Crystal, Space group, Functional, Enthalpy of formation [eV per atom]
lithium vanadium nickel oxide Li₅VNi₄O₁₀, "R-3m, No. 166", PBE+U, -1.71